At the phonons at Γ and the response to a field (r2SCAN) level, O4 Te1 Zn1 [P2/c, no. 13] shows a static permittivity, as AMSET was given it of 13.3 and a polar phonon's effective energy of 55 meV.
At the phonons at Γ and the response to a field (r2SCAN) level, O6 Ra1 Rb1 W1 Y1 [F$\bar{4}$3m, no. 216] (temperature: 900, bands: hse06, carriers: electrons, doping: 19) shows a static permittivity, as AMSET was given it of 32.2 and a polar phonon's effective energy of 69 meV.
According to phonons at Γ and the response to a field (r2SCAN+rVV10), Sr3LuBi3 [P213] (temperature: 600, bands: hse06, carriers: holes, doping: 19) has a static permittivity, as AMSET was given it of 24.9 and a polar phonon's effective energy of 13 meV.
According to phonons at Γ and the response to a field (r2SCAN+rVV10), orthorhombic SnSe [Pnma, no. 62] has a static permittivity, as AMSET was given it of 30.5 and a polar phonon's effective energy of 22 meV.
According to phonons at Γ and the response to a field (r2SCAN), Co2 Cu2 Sb4 Ti3 [P$\bar{4}$m2, no. 115] (temperature: 300, bands: hse06, carriers: electrons, doping: 19) has a static permittivity, as AMSET was given it of 29.0 and a polar phonon's effective energy of 30 meV.
At the phonons at Γ and the response to a field (r2SCAN) level, MoSI [F-43m] (temperature: 900, bands: hse06, carriers: electrons, doping: 19) shows a static permittivity, as AMSET was given it of 8.8 and a polar phonon's effective energy of 19 meV.
According to phonons at Γ and the response to a field (r2SCAN+rVV10), As3 P1 Sn3 [I2$_1$3, no. 199] (temperature: 900, bands: hse06, carriers: holes, doping: 19) has a static permittivity, as AMSET was given it of 16.8 and a polar phonon's effective energy of 27 meV.
At the phonons at Γ and the response to a field (r2SCAN) level, Ag1 In1 O8 Se2 [C2/m, no. 12] shows a static permittivity, as AMSET was given it of 8.4 and a polar phonon's effective energy of 34 meV.